Calculated properties

| crystal | space group | method | reflectance at 450 nm [%] | reflectance at 550 nm [%] | reflectance at 633 nm [%] | reflectance at 650 nm [%] |
|---|---|---|---|---|---|---|
| NaYCu2Sb2 | P-3m1 | r2SCAN | 37 | 41 | 47 | 48 |